Compound; Space group; System; Theory; Remark; Result
isolated slab with 6 metal-atom layers built from bulk P42/nmc Hf0.5Zr0.5O2 in the (101) orientation; -; indexed to a 3.6 × 3.6 × 5.2 Å unit cell, Hf and Zr on alternate planes, unpassivated slab, 1 Ba in place of Hf and 1 missing O per 45 Å² in-plane cell, dopants in the innermost layers; LDA on r²SCAN+rVV10 geometries; "not checked against measurements; includes the doped film's leaving its phase"; "solution energy (taking up rock-salt BaO and giving off monoclinic HfO2) 0.404 eV per Ba; magnitude of the change on doping in the vacuum-level step 0.36 eV"
CuPd; Pm-3m; in tension along [111], other stresses relaxed; RPBE; "the same calculation in r2SCAN missed its lab check; in r2SCAN an instability sets in before the peak"; ideal tensile strength (first peak of the true stress) 14.4 GPa
additional lanthanum atom in the amorphous Ru50Ti50 matrix; -; starting positions at the largest voids, after relaxation, mean over sites; RPBE on r²SCAN geometries; "not checked against measurements; a learned potential made the glass"; "solution energy (against bulk La) 1.41 eV; solution energy at the easiest hop's saddle (against bulk La) 2.58 eV"
zinc blende gallium monophosphide; -; vacancy on the P sublattice, net spin moment: 1 μB for charge +2, 0 μB for charge +1; HSE; "one charge is never the lowest (negative U); from an extrapolated curve; such barriers missed their lab check, and real ones can be far lower"; Marcus capture barrier (hole capture at charge +1) 0.12 eV
Ge at an Ti site in a-Ti38B25N37; -; unweighted average over sites; PBEsol on r²SCAN geometries; "not checked against measurements; a learned potential made the glass"; substitution energy (against bulk Ge and bulk Ti) 3.95 eV
monoclinic hafnium(IV) oxide; P21/c, no. 14; complex of substitutional Si on the Hf site and substitutional Lu on the Hf site, charge -1, atom: O with 1 Si at 1.63 Å, 1 Hf at 2.04 Å and 1 Lu at 2.25 Å, 1.6 Å from the defect; PBEsol ΔSCF on r²SCAN geometries; such values missed their lab check; "core-level O 1s binding-energy shift (relative to the same site in the perfect crystal) 0.60 eV; core-level O 1s binding-energy shift (relative to the mean over O's sites in the perfect crystal) 0.37 eV"
a regular Hf-O bond near the interface of HfO2 on Ge(001); -; 1.8 Å into the amorphous HfO2 from interface 1, the upper (001) face of Ge against HfO2, total charge 0, reaction: Hf-O + H2 → Hf-H + H-O; r²SCAN+rVV10; "one path at one site in one model; an end point may not be fully relaxed; not checked against measurements"; reaction energy (final less initial state) 1.02 eV
amorphous Ga-Zn oxide (Ga:Zn = 5:1); -; "Ga atom (bonded to 4 O; 3.74 Å from the defect) at an O vacancy holding one H (charge +1; as H on metal; the missing O was bonded to 3 Ga; nearest metals Ga at 1.9 Å, Ga at 2.0 Å, Ga at 2.3 Å, Ga at 3.4 Å and Ga at 3.4 Å)"; LAK on r²SCAN geometries; "such values missed their lab check; a learned potential made the glass"; quadrupole coupling C_Q of ⁷¹Ga 12.1 MHz
the reaction Mo((CH3)3CN)2(N(CH3)2)2* → Mo((CH3)3CN)(N(CH3)2)2* + (CH3)3CN* on Mo(321) precovered with 5.4 CO per nm²; -; 1.67 nm² cell; harmonic transition-state theory on RPBE//rev-vdW-DF2; "the barrier may be far too high, as the path may not begin at the reactant's lowest pose; the layer rearranges into a higher form than its reference, and a lower one may exist; may be too fast, as any rise to the separated fragments isn't counted; the reactant is unbound in this method, so this means little"; "log10 of the forward rate constant in s⁻¹ (200 °C) 1.7; log10 of the forward rate constant in s⁻¹ (300 °C) 3.4; log10 of the forward rate constant in s⁻¹ (400 °C) 4.5"
fcc Cu Σ9 (221)[1-10] symmetric tilt GB; -; tension along z (GB normal) at 0 K, εxx = εyy = 0, 80-site bicrystal, min. width 5.1 Å, inter-GB distance 12 Å, ENCUT = 450 eV, εzz referred to the pure bicrystal length, σzz > 0 for tension; GGA-PBEsol; -; "normal stress (at 0% strain) 0.0 GPa; normal stress (at 3% strain) 6.1 GPa; normal stress (at 6% strain) 10.5 GPa; normal stress (at 9% strain) 14.0 GPa; normal stress (at 12% strain) 16.6 GPa; normal stress (at 12.75% strain) 12.5 GPa"
carbon; Fd-3m, no. 227; complex of a Si substitutional and a S substitutional, charge state -1, total spin 1/2, point group approx. Cs; DD-PBE0 on HSE06 geometries; -; "net spin on all the C atoms 0.75 electrons; net spin on all the S atoms 0.24 electrons; net spin on all the Si atoms 0.01 electrons"
amorphous indium gallium oxide with an atomic In:Ga ratio of 1:1; -; "Ga atom (bonded to 4 O; 3.43 Å from the defect) at an O vacancy (charge 0; the missing O was bonded to 3 In and 1 Ga; nearest metals In at 1.7 Å, In at 2.0 Å, In at 2.4 Å, Ga at 2.4 Å and Ga at 3.4 Å)"; r²SCAN; "such values missed their lab check; a learned potential made the glass"; "quadrupole coupling C_Q of ⁷¹Ga 17.3 MHz; field-gradient asymmetry η 0.26"